Y$_{6}$Rh$_{5}$Ga (space group No. 71) | DFT-PBEsol (remark: without LO-TO splitting) | highest Γ-point phonon frequency: 210 cm^-1